isolated Ti adatom on the clean, W-terminated WC(0001) surface by r2SCAN+rVV10 (remark: this method missed its lab check on metal adatoms) -> E_ad, free-atom reference (negative for exothermic adsorption) -4.688 eV
IrCl(CO)3* → Ir(CO)3* + Cl* on Ir(111) precovered with 6.8 Cl/nm², 1.03 nm² surface supercell by r2SCAN+rVV10//rev-vdW-DF2 (remark: the same calculation in rev-vdW-DF2 missed its lab check on clean surfaces' barriers; the barrier may be too high, as the path starts above the reactants' lowest state; the saddle has no imaginary mode on a rigid slab) -> E_a from the adsorbed reactant 0.67 eV, transition-state energy relative to the gas-phase reactant -1.37 eV, TS energy shift, covered minus clean surface, gas-referenced 2.39 eV
cobalt interstitial in amorphous Sc2O3, 0 charge state, average over supercells by DD-PBE0 on r2SCAN geometries (remark: not checked against measurements; a learned potential made the glass; a lower path may be missing) -> migration barrier over 10 Å from the lowest-energy site 1.85 eV
amorphous InGaZnO_x (In/Ga/Zn molar ratio 5/1/6), O atom (bonded to 2 In and 2 Zn; 3.24 Å from the defect) at an O vacancy (charge +2; the missing O was bonded to 3 In; nearest metals In at 2.1 Å, In at 2.3 Å, In at 2.4 Å, In at 3.0 Å and In at 3.2 Å) by DFT (r2SCAN) (remark: not checked against measurements; a learned potential made the glass; without the cell's charged background, about 0.2 eV higher per unit of positive charge; with the core hole its sign may differ) -> O 1s BE shift (initial state only) vs. mean O BE of the defect-free film 0.40 eV, initial-state O 1s core-level binding energy shift relative to the same atom in the defect-free structure 0.37 eV
Si(111), with one H on each top Si atom, F atom (bonded to Ta; F-Ta 1.84 Å) of intact adsorbed TaF5, coverage 0.87 per nm² by r2SCAN ΔSCF on r2SCAN+rVV10 geometries (remark: not checked against measurements) -> ΔBE F 1s vs. gaseous TaF5 reference averaged over 5 F atoms bonded to Ta -1.49 eV, initial-state effect on the fluorine 1s binding-energy shift with respect to F bound to Ta in gas-phase TaF5, an average over 5 such atoms 0.00 eV, ΔE_FS(F 1s) relative to the mean over 5 F atoms bonded to Ta in gaseous TaF5 -1.49 eV
gaseous BMe2(NMe2), name: (dimethylamino)dimethylborane by G0W0@ωB97X-D3(BJ)//ωB97X-D3(BJ) (remark: not checked against measurements) -> ionisation energy of occupied level 13, counted from the highest, degenerate levels grouped 21.0 eV, ionisation energy of occupied level 14, counted from the highest, degenerate levels grouped 21.7 eV, ionisation energy of occupied level 15, counted from the highest, degenerate levels grouped 22.7 eV, ionisation energy of occupied level 16, counted from the highest, degenerate levels grouped 23.1 eV, ionisation energy of occupied level 17, counted from the highest, degenerate levels grouped 28.1 eV
2H-aluminum nitride, Si on the Al site neighboring Mg on the Al site (Si_{Al}–Mg_{Al}), charge +1, spin 1/2, about C1 symmetry, nucleus: N with 4 Al at 1.89 to 1.90 Å, 2.91 Å from the atom with the most spin by hybrid DFT (HSE06) -> isotropic hyperfine parameter A_iso of ¹⁴N 2.48 MHz, ¹⁴N anisotropic hyperfine constant b (A∥ = a + 2b) 3.27 MHz, ¹⁴N NQCC 0.40 MHz, asymmetry parameter of the electric-field-gradient (EFG) tensor 0.21, integrated spin magnetization in the atom's Voronoi volume 0.058 electrons, site-projected net spin of s character (PAW sphere) 0.002 electrons
OsAl (Pm-3m), He trapped at a vacancy of Al, He next to 7 Al and 7 Os, one Os atom moved from its own site to a site of Al by DFT (r2SCAN) -> smallest ħω of the three localized He modes in a rigid host lattice 54 meV, He vibrational energy ħω (middle of three modes, frozen host lattice) 54 meV, energy of the highest of the three local vibrational modes of He in a frozen host lattice 64 meV
bare Rh(111), band of the symmetric C-H stretch of CH3 bonded to In (2 modes per cell) at the reacting site after the step InMe3 → InMe2* + Me*, 1.0 nm² cell by r2SCAN+rVV10 (remark: not checked against measurements; the product may have lower forms) -> absolute IR intensity A per cell (E-field perpendicular to the surface) 11 km/mol
aqueous Si-O scission with OH⁻ as the etching species (Si(OH)F2-OSiH3 cluster for SiO2), associative attack at 1 molar etchant, with 4 more water molecules included explicitly by ωB97M-V/C-PCM//B3LYP-D4 (remark: this method missed its lab check) -> complexation free energy at 25 °C (reactant complex minus separated reactants) -41.7 kJ/mol, Gibbs free energy difference ΔG at 25 °C of transition state 1 (Si-O formation accompanied by H transfer) with respect to the sum of the isolated reactants 10.9 kJ/mol, Gibbs free energy of the first intermediate (adduct) relative to the separated reactants at 25 °C 7.8 kJ/mol, ΔG of the second intermediate vs. separated reactants (adduct, 25 °C) -57.0 kJ/mol, relative Gibbs energy of TS3 (Si-O scission, 25 °C, separated reactants = 0) 0.3 kJ/mol, ΔG(separated reactants → product complex) at 25 °C -32.2 kJ/mol
O-vacancy defect near the interface of an amorphous Y2O3 film on amorphous SiO2, 3-coordinated site (all Y) in amorphous Y2O3, 5.3 Å away from interface 1 by TASK (remark: one site in one model; a lower structure may be missing; the same calculation in HSE06 missed its lab check) -> disproportionation energy U_eff for 2 D^q → D^(q+1) + D^(q−1), q = +1 0.73 eV
near-interface H interstitial in Al2O3/Ge(001), 5.8 Å into the amorphous Al2O3 from interface 2, the lower (001) face of Ge against Al2O3, bonded to 1 O at charge +1, bonded to 2 Al at charge -1 by HISS (remark: one site in one model; one charge is only metastable; includes a wider rearrangement of the stack; its depth differs with its charge; the same calculation in HSE06 missed its lab check) -> +1/-1 trap level above the germanium valence band edge 1.97 eV
4H-silicon carbide, Ga on the Si site neighboring B on the C site (Ga_{Si}–B_{C}), 4H polytype, charge -1, spin 1/2, on the hexagonal site of Si and the quasi-cubic site of C, about Cs symmetry, nucleus: B with 3 Si at 1.91 Å and 1 Ga at 2.12 Å, part of the defect and with the most spin by r2SCAN on HSE06 geometries (remark: in a test radical the isotropic part was over 25% off the all-electron value) -> isotropic component of the boron-11 hyperfine interaction 40.3 MHz, ¹¹B anisotropic hyperfine constant b (A∥ = a + 2b) 28.0 MHz
Al2O3/cation-terminated In0.5Ga0.5As(001), Ga atom (bonded to 1 F at 1.79 Å, 1 O at 1.89 Å and 2 As at 2.45 to 2.54 Å; bonded to the added F; 0.6 Å into the In0.5Ga0.5As from the interface) at a Ga dangling bond (backed by two As and one O) with added F (charge 0; 0.1 Å into the In0.5Ga0.5As from the interface) in a stack by PBEsol ΔSCF on HSE06 geometries (remark: atoms' shifts narrowly missed their lab check; one small model of the interface; the alloy is an ordered stand-in) -> Ga 2p XPS peak shift towards higher binding energy from the mean peak position inside defect-free In0.5Ga0.5As 0.16 eV, Ga 2p binding energy shift due to initial-state effects, relative to the line averaged over the In0.5Ga0.5As interior before the defect is introduced -0.54 eV, core-hole relaxation part of the Ga 2p chemical shift with respect to the mean line inside the defect-free In0.5Ga0.5As 0.70 eV
wurtzite GaN (P63mc), Mn on Ga's site next to a vacancy of N, charge 0, spin 5/2, about Cs symmetry, nucleus: Ga with 4 N at 1.92 to 1.96 Å, 3.29 Å from the atom with the most spin, mean of 2 alike by hybrid DFT (HSE06) (remark: the isotropic part lacks core polarization) -> gallium-69 hyperfine parameter along the principal axis of weakest coupling 8.79 MHz, ⁶⁹Ga principal hyperfine coupling constant (second largest in magnitude) 9.23 MHz, ⁶⁹Ga A-tensor eigenvalue of largest magnitude 11.0 MHz
SiH3Cl* dissociation to SiH2Cl* + H* on the (112) face of Si-terminated tetragonal MoSi2 carrying 4.0 N(CH3)2 per nm², 1.24 nm² surface supercell by optB88-vdW//rev-vdW-DF2 (remark: the same calculation in rev-vdW-DF2 missed its lab check on clean surfaces' barriers; it binds differently on the clean surface) -> TS energy shift, covered minus clean surface, gas-referenced 0.35 eV